Computed values

| formula | space group | method | remark | result |
|---|---|---|---|---|
| Zr3V2MnGe3 | Pmmn | DFT (r2SCAN) | - | maximum local magnetic moment 3.38 μB; volume magnetization μ_0M 0.00 T; Fermi-level spin polarization magnitude 0.00 %; energetic preference for ferromagnetism over the lowest-lying alternative ordering -140 meV per magnetic atom |
| cubic Ti4Pt4AlGe3 | P-43m | DFT (r2SCAN) | - | maximum local magnetic moment 0.21 μB; volume magnetization μ_0M 0.04 T; Fermi-level spin polarization magnitude 54 % |
| LuV6S8 | P2/m | DFT (r2SCAN) | - | maximum local magnetic moment 2.20 μB; volume magnetization μ_0M 0.00 T; energetic preference for ferromagnetism over the lowest-lying alternative ordering -159 meV per magnetic atom |
| monoclinic La47Ni15CuC | Cm | DFT (r2SCAN) | the magnetic order is undecided | maximum local magnetic moment 0.07 μB; volume magnetization μ_0M 0.01 T; Fermi-level spin polarization magnitude 4 % |
| Li2MnSnO4 | P41 | r2SCAN+U | - | maximum local magnetic moment 4.20 μB; volume magnetization μ_0M 0.00 T; energetic preference for ferromagnetism over the lowest-lying alternative ordering -32 meV per magnetic atom |
| monoclinic MnAl2O5 | C2/c | DFT (r2SCAN) | - | maximum local magnetic moment 2.49 μB; volume magnetization μ_0M 0.00 T; energetic preference for ferromagnetism over the lowest-lying alternative ordering -1 meV per magnetic atom |
| orthorhombic Ba2IrO5 | Pnma | DFT (r2SCAN) | - | maximum local magnetic moment 1.02 μB; volume magnetization μ_0M 0.00 T; energetic preference for ferromagnetism over the lowest-lying alternative ordering -61 meV per magnetic atom |
| hexagonal Co6OsAl | P-6m2 | DFT (r2SCAN) | the magnetic order is undecided | maximum local magnetic moment 1.61 μB; volume magnetization μ_0M 1.08 T; Fermi-level spin polarization magnitude 30 %; energetic preference for ferromagnetism over the lowest-lying alternative ordering 1 meV per magnetic atom |
| Gd3O(CO3)3(OH) | R3 | hybrid DFT (HSE06) | the magnetic order is undecided | maximum local magnetic moment 6.84 μB; volume magnetization μ_0M 0.40 T; energetic preference for ferromagnetism over the lowest-lying alternative ordering 0.0 meV per magnetic atom |
| cubic PaCo2Al | Fm-3m | DFT (r2SCAN) | - | maximum local magnetic moment 1.32 μB; volume magnetization μ_0M 0.37 T; Fermi-level spin polarization magnitude 67 %; energetic preference for ferromagnetism over the lowest-lying alternative ordering 131 meV per magnetic atom |
| hexagonal TiMn6Ge6 | P6/mmm | DFT (r2SCAN) | - | maximum local magnetic moment 2.43 μB; volume magnetization μ_0M 0.84 T; Fermi-level spin polarization magnitude 14 %; energetic preference for ferromagnetism over the lowest-lying alternative ordering 5 meV per magnetic atom |
| triclinic Sr15Co2Sc2Ti6O35 | P-1 | DFT (r2SCAN) | the magnetic order is undecided | maximum local magnetic moment 1.41 μB; volume magnetization μ_0M 0.06 T; energetic preference for ferromagnetism over the lowest-lying alternative ordering 0.0 meV per magnetic atom |